Simulation summary

1. PdNiSi2 [Pmn21], (010) surface, 10.7 Å film: PBEsol mean distance to the nearest neighbour 2.329 Å, distance between the film's outermost nuclei 9.517 Å, shortest distance between two atoms 2.248 Å
2. chalcopyrite AlCuSe2 [I-42d], (110) surface, 3.9 Å film: PBEsol mean distance to the nearest neighbour 2.342 Å, distance between the film's outermost nuclei 2.840 Å, shortest distance between two atoms 2.317 Å